Compound & Space group & System & measured & Functional & Remark & Result \\
\hline
ordered InAs0.2Sb0.8(010) surface & #8 & 6.8-Å-thick slab & - & r²SCAN+D3(BJ)-ATM & doubtful: it includes the strain energy of another functional's geometry & surface energy per unit area 0.57 J m-2 \\
Y6NiIn2 & #189 & neutral yttrium monovacancy (14-fold site), vs. pure elements, 27 atoms/cell & - & DFT (PBEsol) & - & formation energy E_f 2.08 eV \\
α-quartz germanium oxide & - & zinc substituting for germanium, site fraction 1/9 & - & N12 & - & total spin magnetic moment of the cell 2 Bohr magnetons; maximum atom-resolved spin moment 0.447 Bohr magnetons \\
Ba3Ga2 & #127 & neutral gallium monovacancy, 40-atom supercell, Ba-rich conditions & - & DFT (r2SCAN) & - & formation energy E_f 0.10 eV \\
Cs2CuAuBr6 & #139 & - & - & HISS+SOC & - & theoretical Eg 1.83 eV \\
MnPd4Cu4 & #139 & - & - & hybrid DFT (HSE06) & - & N(E) within ~0.4 eV of EF 0.241 states/eV per atom; near-EF spin polarization -7.21 %; maximum atom-resolved spin moment 4.279 Bohr magnetons \\
Pb4SnZnTe6 & #1 & neutral lead monovacancy (site 2 of 4), vs. pure elements, 36 atoms/cell & - & DFT (r2SCAN) & doubtful: it includes the strain energy of another functional's geometry & formation energy E_f 1.48 eV \\
Y2OI2 & #12 & - & - & rev-vdW-DF2 & - & E_form -2.24 eV/atom \\
zinc telluride & #166 & isolated sheet, thickness 1 layer & ZnTe (F-43m): electron affinity 3.5 eV (approximate value) & DFT (LDA) & - & electron affinity χ 3.81 eV \\
Hf2MoZn2 & Cmmm & - & - & DFT (PBEsol) & - & E_form -0.11 eV/atom \\
Hf2Zr2MoC5 & R3m & neutral Mo-on-Zr antisite (site 2 of 2), 30-atom cell & - & PBEsol+DMFT & - & maximum PM-phase persistent d-shell moment 0.189 Bohr magnetons; max. d-shell μ_inst 1.751 Bohr magnetons \\
Pd5Al6 & #12 & - & - & DFT (PBEsol) & doubtful: it relaxed to a cell whose proportions differ from the given one's by over 8% & N(E) within ~0.4 eV of EF 0.314 states/eV per atom; modulus of rigidity (Hill average) 59.84 GPa; modulus of elasticity (Hill average) 158.5 GPa; Poisson's ratio (Voigt–Reuss–Hill average) 0.325; polycrystalline longitudinal sound velocity 5.708 km s⁻¹; aggregate shear-wave velocity VS 2.908 km s⁻¹ \\
AgSn5Sb4(100) surface & #139 & 12.0-Å-thick slab & - & DFT (r2SCAN) & - & surface energy per unit area 0.25 J m-2 \\
ordered MgSe0.25Te0.75(11-20) surface & #160 & 6.7-Å-thick slab & - & PBEsol+D3(BJ) & - & electron affinity χ 3.13 eV \\
rhombohedral perovskite BiAlO3 & - & - & - & DD-PBE0 & - & theoretical maximum gap around the Fermi energy 4.296 eV; theoretical HOMO-LUMO energy gap ΔEHL 4.296 eV \\
Ba2Mg6Ge3 & #189 & - & - & DFT (r2SCAN) & - & theoretical Eg 0.00 eV \\
Nb2MoAl9 & #12 & gallium substituting for aluminum (site 5 of 5), site fraction 1/27 & - & DFT (PBEsol) & doubtful: the cells may differ in a second way, such as a distortion that only some of them made, so their differences needn't come from the stated change & N(E) within ~0.4 eV of EF 0.268 states/eV per atom; total spin magnetic moment of the cell 0.000 Bohr magnetons; maximum atom-resolved spin moment 0.000 Bohr magnetons \\
VPtS2Se2 & C2/m & sheet, 2 layers & - & rVV10 & - & total magnetic moment per atom 0.18 μB/atom \\
CoNiAl & #109 & - & - & optB88-vdW & doubtful: it includes the strain energy of another functional's geometry & E_form -0.33 eV/atom \\
NaGdSe2(11-20) surface & #166 & 8.3-Å-thick slab & - & DFT (PBEsol) & - & maximum atom-resolved spin moment 6.934 Bohr magnetons \\
Hf16Zr4C15N & Cm & - & - & hybrid DFT (HSE06) & - & N(E) within ~0.4 eV of EF 0.234 states/eV per atom \\
Ir4Pt5 & #139 & neutral platinum monovacancy (next to 6 Ir and 6 Pt), calculated in a cell of 27 atoms & - & DFT (r2SCAN) & - & N(E) within ~0.4 eV of EF 1.248 states/eV per atom \\
In2Sb4TeSe7 & Pm & - & - & r²SCAN+D3(BJ) & doubtful: it includes the strain energy of another functional's geometry & E_form -0.32 eV/atom \\
ordered InGaTe1.5S1.5 & #8 & - & - & DFT (LDA) & doubtful: the gap is so narrow that the bands may be inverted & hole effective mass (harmonic mean over directions) 0.389 m₀ \\
LiTl2GaF6 & P-3m1 & neutral Ga-on-Tl antisite, 30-atom cell, from the pure elements & - & r²SCAN+SOC & - & formation energy E_f 0.84 eV \\
Rh3Pt5 & #5 & neutral rhodium-on-platinum antisite (next to 4 Pt and 8 Rh), 32-atom supercell, Pt-rich conditions & - & DFT (r2SCAN) & - & formation energy E_f 0.02 eV \\
potassium azide(10-10) surface & #166 & 10.7-Å-thick slab & - & N12-SX & - & electron affinity χ 1.98 eV \\
NiPd3Cu2Sn2 & #47 & - & - & DFT (PBEsol) & - & N(E) within ~0.4 eV of EF 0.488 states/eV per atom; modulus of rigidity (Hill average) 48.21 GPa; modulus of elasticity (Hill average) 131.8 GPa; highest Γ-point phonon frequency of the simulation cell 220.9 cm^-1; alloy formation enthalpy from the Pmmm parent compounds Pd2CuSn and Ni2CuSn 9.233 meV per atom; Poisson's ratio (Voigt–Reuss–Hill average) 0.367 \\
Sc5GeTe4 & I4/m & (100) surface, 9.1 Å film & - & hybrid DFT (HSE06) & - & N(E) within ~0.2 eV of EF 0.459 states/eV per atom \\
TaMo3Se6Te2 & #156 & scandium substituting for molybdenum (site 2 of 3), site fraction 1/9 & - & r²SCAN+rVV10 & doubtful & total spin magnetic moment of the cell 2.02 Bohr magnetons \\
RuNi2Ga3(110) surface & #123 & 8.5-Å-thick slab & - & HISS+SOC & - & N(E) within ~0.2 eV of EF 0.270 states/eV per atom \\
BaPd2Sn2(100) surface & #129 & 9.5-Å-thick slab & - & PET-MAD-S 1.6 (machine-learned potential) & - & surface energy per unit area 0.79 J m-2 \\